Ru$_\text{Ga}$ in gallium(III) nitride (charge +2, spin 1/2, about Cs symmetry, nucleus: Ga with 4 N at 1.92 to 2.02 Å, 3.24 Å from the atom with the most spin, mean of 2 alike) was studied in HSE (remark: the isotropic part lacks core polarization), where its principal ⁶⁹Ga hyperfine value (smallest in size) equals 2.48 MHz, its principal ⁶⁹Ga hyperfine value (middle in size) equals 3.00 MHz and its principal ⁶⁹Ga hyperfine value (largest in size) equals 8.11 MHz.